According to scalar-relativistic r2SCAN, the C + Sc system (two neutral atoms in free space) (lowest-energy electronic solution found, interaction potential in units of the bare nucleus–nucleus Coulomb energy) (remark: not checked against measurements) has a screening function φ(0.1 Å) of 0.514, a screening function φ(0.125 Å) of 0.451, a screening function φ(0.15 Å) of 0.400, a screening function φ(0.2 Å) of 0.316, a screening function φ(0.25 Å) of 0.249 and a screening function φ(0.3 Å) of 0.198.
At the r2SCAN+rVV10 level, a C atom (bonded to 3 H and C) of intact adsorbed acetic acid on bare monoclinic-phase HfO2 (-111) substrate (adsorption density 0.76 nm⁻²) (remark: at best metastable, as a reacted form is lower) shows a carbon–hydrogen bond length of 1.09 Å, a bond length d(C-C) of 1.51 Å and a Δz above the uppermost heavy atom of the adsorbate-free surface of 2.3 Å.
At the rev-vdW-DF2 level, CHNH2* on Si-terminated TiSi(210) (cell axes b < c < a) shows a net Bader charge of the adsorbate of -1.08 e, a work-function difference between the surface with and without the adsorbate, one adsorbate per 0.97 nm² of -0.74 eV and a highest adsorbate normal-mode frequency (harmonic approximation) of 3432 cm-1.
According to DFT (r2SCAN), interstitial C at the Si-terminated NiSi2(111) ∥ Ta-terminated WC-prototype TaN(0001) coincidence interface (area per solute 0.88 nm², supercell with 7:12 surface cells, rotation angle 10.9°, in-plane strains in TaN of -1% and -1%) (remark: not checked against measurements; an idealized interface, with no sites tried inside the TaN) has a segregation energy at the most stable site, relative to an interstitial site in bulk NiSi2 (negative = favourable) of -2.72 eV.
At the r2SCAN+rVV10 level, an unsupported 8-cation-layer (101) slab cleaved from ferroelectric o-ZrO2 (Pca21) (polar axis along c, 5 H2O adsorbed on each surface per 37 Å² cell) (remark: this method missed its lab check; includes the effect of the field from its faces' net charge; it may have no barrier to the lower form; only metastable) shows a reaction energy per H2O taken up by the bare film (negative if exothermic) of -1.261 eV.
According to ωB97M-V/C-PCM//B3LYP-D4, the Si–N bond-breaking reaction of Si(OH)3-N(SiH3)2 (a cluster representing silicon nitride) with HF and acetic acid in water (associative route in 1 M pre-associated etchant with 3 extra explicit solvent waters) (remark: this method missed its lab check; the change with temperature is unreliable; ωB97M-V's Si-N barriers are far below those from measured etch rates) has a base-10 logarithm of the per-bond Eyring rate in s⁻¹ at 80 °C and a pre-associated etchant concentration of 1 mol L⁻¹ of 0.4.
At the RPBE-D3//r2SCAN+rVV10 level, SiH3(NMe2) adsorbed on Si(111), with one H on each top Si atom (coverage 0.87 per nm², intact) (remark: not checked against measurements) shows an adsorption energy, defined as E(adsorbate/surface) − E(surface) − E(free adsorbate) of -0.31 eV.
At the hybrid DFT (HSE06) level, interstitial N in wurtzite AlN in P63mc (charge 0, spin 1/2, about Cs symmetry, nucleus: N with 4 Al at 1.86 to 1.91 Å, 2.8 Å from the atom with the most spin, mean of 2 alike) shows a ¹⁴N principal hyperfine coupling constant (smallest in magnitude) of 1.96 MHz, a ¹⁴N A-tensor eigenvalue of intermediate magnitude of 1.98 MHz, an A(¹⁴N) principal value (largest in magnitude) of 4.82 MHz and a core polarisation term of the ¹⁴N isotropic HFCC of -0.75 MHz.
According to DFT (r2SCAN), one impact of a neutral 50 eV Ar atom on 1L-MoS2 (incident along the normal, aimed at a point 0.1 Å from the highest atom, which is S, on a line that passes 0.10 Å from S at the top and 1.73 Å from Mo 1.6 Å below the top, slab at 0 K) (remark: not checked against measurements; one trajectory, not a mean) has a net impact-induced energy change after slab relaxation, counting departed species at rest and taking the unimpacted slab plus free projectile as zero of 5.81 eV.
According to B2GP-PLYP-D3(BJ)//ωB97X-D3(BJ), the gas-phase dissociative ionization e⁻ + InF2Br → InFBr + F⁺ + 2 e⁻ (remark: not checked against measurements) has a reaction threshold energy from thermochemistry at 0 K of 21.72 eV.
At the optB88-vdW//rev-vdW-DF2 level, the reaction BN* → B* + N* on Si-terminated CoSi2(111) (remark: the same calculation in rev-vdW-DF2 missed its lab check; the saddle has no imaginary mode on a rigid slab) shows an activation energy (Ea) relative to the adsorbed reactant state of 1.95 eV.
According to LAK on r2SCAN geometries, the 84 O atoms in amorphous In-Ga-Zn oxide (In:Ga:Zn = 1:1:4) (defect-free, quenched sample 3) (remark: such values missed their lab check; a learned potential made the glass) has an all-site mean magnitude of C_Q (e²qQ/h) for ¹⁷O of 2.91 MHz, a mean absolute value of C_Q (e²qQ/h) for ¹⁷O at the 21 sites bound to 3 metal centres of 4.29 MHz and a mean absolute value of C_Q (e²qQ/h) for ¹⁷O at the 63 sites bound to 4 metal centres of 2.44 MHz.
According to r2SCAN ΔSCF, fluorine in an interstitial position next to fluorine in an interstitial position in 4H-carborundum (4H polytype, charge 0, atom: F with 3 Si at 1.84 to 2.06 Å, 1 F at 2.13 Å and 5 C at 2.31 to 2.34 Å, part of the defect) (remark: such values missed their lab check, which had only other elements) has a F 1s core-level binding energy shift relative to substitutional F on the C site in charge state +1 of -2.08 eV, an initial-state contribution to the F 1s core-level shift relative to substitutional F on the C site in charge state +1 of -2.25 eV and a final-state contribution to the F 1s core-level shift relative to F on the C site in charge state +1 of 0.17 eV.
According to DFT (LDA), tetragonal (P42/nmc) HfO2 co-doped with 6.25 at.% Si and 6.25 at.% Ce (cation basis) (σ = 0, single SQS configuration, Hf28Si2Ce2O64) (remark: not checked against measurements; the tetragonal cell is distorted, and is tetragonal only on average) has a smallest pseudocubic lattice constant of 5.002 Å, a pseudocubic lattice parameter bpc, with apc ≤ bpc ≤ cpc of 5.030 Å and a largest of the three pseudocubic cell lengths of 5.171 Å.
At the DD-r2SCAN level, hydrogen in an interstitial position next to silicon-site hafnium in α-quartz silicon(IV) oxide in P3221 (spin-polarized, total moment 1 μB at charge state 0 and 0 μB at charge state -1, not the lowest-energy structure but a metastable one at charge state 0) (remark: one charge is never the lowest (negative U); such values missed their lab check) shows a photon energy of vertical emission on electron capture at charge 0, if radiative of 1.48 eV, a vertical absorption energy for exciting an electron from the defect at charge -1 to the conduction band of 6.78 eV, a vertical emission energy for radiative hole capture at charge state -1 of 3.80 eV and an E_opt (vertical), hole photoionization to the valence band from charge 0 of 9.10 eV.
At the PBE0-D3(BJ)//ωB97X-D3(BJ) level, gaseous ZnH(NiPr2) (name: (diisopropylamido)hydridozinc) (remark: not checked against measurements) shows a vertical IP of 7.28 eV and an adiabatic ionization energy of 7.06 eV.
According to ωB97M-V//ωB97X-D3(BJ), electron-impact dissociative attachment of SnH2(OH) gas forming SnH(OH) and H⁻ (remark: not checked against measurements) has a reaction threshold energy from thermochemistry at 0 K of 0.74 eV.
According to DFT-PBEsol, the band of the bend of CH bonded to two C and Hf (the 2nd highest in wavenumber of 5 such; 3 modes per cell) at the reacting site after the step N-H* + Hf(MeCp)2Me(OMe) → N-Hf(MeCp)2(OMe)* + CH4 on β-phase Si3N4 (0001) surface with areal densities of 6.0 NH2/nm² and 6.0 NH/nm² (cell area 1.5 nm²) (remark: not checked against measurements; the product may have lower forms; rough, from few k-points) has an infrared intensity per cell, sum of the two in-plane polarizations of 9.2 km/mol.
At the hybrid DFT (HSE06) level, the N-for-O substitution in amorphous In-Ga oxide with 2 In to every 1 Ga (O site with d(O–Ga) = 1.81 Å and d(O–In) = 2.14, 2.28 Å in the defect-free cell, εF at CBM, μ = ½E(N2) and ½E(O2)) (remark: a learned potential made the glass; not checked against measurements, and a related check on crystals missed; one site in one model) shows a formation energy of the defect in the +1 charge state of 5.38 eV and a formation energy of the defect in the -1 charge state of 4.09 eV.
At the r2SCAN+rVV10 level, HfO2 in the polar orthorhombic Pca2_1 structure with La replacing 12.5% and Ge replacing 6.25% of the cations, charge-balanced by vacancies on 3.12% of the O sites (σ = 0, single SQS configuration, Hf26La4Ge2O62) (remark: not checked against measurements; the polar phase is strongly distorted) shows an a-axis length of 5.310 Å, a unit-cell parameter b of 5.114 Å and a lattice constant c of 5.097 Å.
At the rev-vdW-DF2 level, an adlayer of acac on Ni-terminated δ-Ni2Si(100) (axes b < a < c) (1.05 nm² cell, acac: acetylacetonate) (remark: not checked against measurements) shows a Ē_f per adsorbate (θ = 1.0 nm⁻², zero of energy: CH4(g), H2O(g), H2(g)) of 4.08 eV, a Ē_f per adsorbate (θ = 1.9 nm⁻², zero of energy: CH4(g), H2O(g), H2(g)) of 3.98 eV, a Ē_f per adsorbate (θ = 2.9 nm⁻², zero of energy: CH4(g), H2O(g), H2(g)) of 4.28 eV and a Ē_f per adsorbate (θ = 3.8 nm⁻², zero of energy: CH4(g), H2O(g), H2(g)) of 4.55 eV.
According to harmonic transition-state theory on optB88-vdW//rev-vdW-DF2, SiH3OC(CH3)(CHC(CH3)(O))(a) → SiH2OC(CH3)(CHC(CH3)(O))(a) + H(a) on platinum(111) (remark: the same calculation in rev-vdW-DF2 missed its lab check on barriers; a lower, chelated state may have been missed; it probably has a faster way to split; the saddle is mainly another motion than the bond's breaking) has a log10 of the forward rate constant in s⁻¹ at 200 °C of 12.1, a log10 of the forward rate constant in s⁻¹ at 300 °C of 12.1 and a log10 of the forward rate constant in s⁻¹ at 400 °C of 12.2.
At the DFT (LDA) level, vacancy-compensated Gd-doped Pca2₁ ZrO2, Gd on 12.5% of cation sites and vacancies on 3.12% of O sites ((111)-oriented film, ε = 0% (biaxial), one Zr28Gd4O62 special quasirandom structure, monodomain, x1 along the long cell axis, x3 along P referenced to fluorite) (remark: not checked against measurements; a more distorted form of the stress-free polar phase is lower) shows a piezoelectric constant e31 of 2.85 C m⁻², a piezoelectric constant e32 of -0.73 C m⁻², a piezoelectric constant e15 of 0.21 C m⁻² and a piezoelectric constant e24 of 1.04 C m⁻².
According to a collision-limit estimate on ωB97M-V//PBE0-D3(BJ), the gas-phase reaction InMe2(OPh) → InMe2 + OPh (remark: not checked against measurements) has an upper limit of log10 k∞ (k∞ in s⁻¹) at 200 °C of -12.2, an upper limit of log10 k∞ (k∞ in s⁻¹) at 300 °C of -6.7 and an upper limit of log10 k∞ (k∞ in s⁻¹) at 400 °C of -2.8.